Calculated properties

compound	space group	case	functional	remark	result
(001) PtIrSi₂ surface	P2₁/m, monoclinic	film thickness 18.3 Å	optB86b-vdW	-	D(E) averaged from about 0.2 eV below to about 0.2 eV above E_F 0.240 states/eV per atom
Ga₆P₃Sb₂As	C2, monoclinic	-	PET-OMAD-S (machine-learned potential)	-	compression modulus 64 GPa
ordered In₀.₅Ga₀.₅P₀.₅As₀.₅	P3m1, trigonal	neutral Ga-on-As antisite defect (Ga_As) (next to 3 Ga and 1 In), 32-atom host supercell, chemical potentials taken from the elemental phases	SCAN	doubtful: it includes the strain energy of another functional's geometry	ΔE_f 1.75 eV
ordered Sc₀.₅Ga₀.₅N	P4/mmm, tetragonal	-	PBEsol	-	atomic volume 10.5 Å³/atom
WNbS₂Se₂	P-6m2, hexagonal	Bi atom occupying a W lattice site (Bi_W), site fraction 1/4	PBE+D3(BJ)	-	a-axis length 3.392 Å; c lattice constant 12.21 Å; mean distance between the dopant and its 6 nearest neighbours 2.676 Å; ΔV/V (per-atom volumes) 5.653 %
β-Sn3N4	P63/m	(0001) surface, 3.5 Å film	PBEsol	-	electron affinity (EA) 4.98 eV
NiCuAl	I4mm	(100) surface, 7.3 Å film	PBE	-	work function Φ 4.46 eV
(010) fergusonite TaLuO₄ surface	C2/c, monoclinic	film thickness 5.4 Å	SevenNet-0 (machine-learned potential)	-	γ_surf 1.24 J/m²